Simulation summary

compound, space group, system, method, remark, formation energy [eV/atom]
LaB3O6, "C2, no. 5", -, MACE-MPA-0 (machine-learned potential), -, -2.91
Ru3Cu, P-6m2, -, PET-OMat-S (machine-learned potential), -, 0.12
KYHf2O6 (potassium yttrium hafnium oxide), "Amm2, no. 38", -, PBE, -, -3.24
Ti2Al3C4 (titanium aluminum carbide), "P6_3/mmc, no. 194", -, revPBE, doubtful: it includes the strain energy of another functional's geometry, -0.44
CsAg3O2 (cesium silver oxide), "P-3m1, no. 164", -, SevenNet-l3i5 (machine-learned potential), -, -0.41
β-GaAlO3, C2/m, -, vdW-DF-C09, doubtful: it includes the strain energy of another functional's geometry, -2.64
TaTiN2 (tantalum titanium nitride), "P4/mmm, no. 123", -, PET-OMat-S (machine-learned potential), -, -1.38
ordered W0.5Mo0.5S2, -, ultrathin sheet, PBEsol, -, -0.95
LiIn3 intermetallic, "P6_3/mmc, no. 194", -, PET-OMat-S (machine-learned potential), -, -0.15
NiCoSi2, P4/mmm, -, PBEsol, -, -0.47
ordered Hg0.5Zn0.5Te0.25Se0.75, "Fmm2, no. 42", -, PET-OMat-S (machine-learned potential), -, -0.40
GeNbCSn, "P3m1, no. 156", -, LAK, doubtful: it includes the strain energy of another functional's geometry, 0.69
Hf5C4N, R-3m, -, MACE-MPA-0 (machine-learned potential), -, -1.22
ordered Cd0.8Hg0.2Se, "Imm2, no. 44", -, r2SCAN, -, -0.66
ordered Cd0.2Zn0.8S, "R3m, no. 160", -, PBEsol, -, -0.76
Ge2ZnO3, "C2/m, no. 12", -, r2SCAN, -, -1.25
Ti2NiSi3, C222, -, PET-OMat-S (machine-learned potential), -, -0.44
Co3Pd3In2Bi2 intermetallic, "Pmm2, no. 25", -, PET-OMat-S (machine-learned potential), -, 0.07
Li2AuAgZn2 intermetallic, "P-6m2, no. 187", -, rSCAN, doubtful: it includes the strain energy of another functional's geometry, -0.28
ordered Mg0.25Cd0.25Zn0.5O, "Ima2, no. 46", -, PBEsol+D3, -, -1.76
SrAu2As2 (strontium gold arsenide), "P4/nmm, no. 129", -, WC, doubtful: it includes the strain energy of another functional's geometry, -0.52
In3NPAs, "P3m1, no. 156", -, r2SCAN, -, -0.12
Co2Ag3 intermetallic, "R-3m, no. 166", -, MACE-MPA-0 (machine-learned potential), -, 0.38
Ti2ZrMoC4 (titanium zirconium molybdenum carbide), "C2/m, no. 12", -, PBEsol, -, -0.69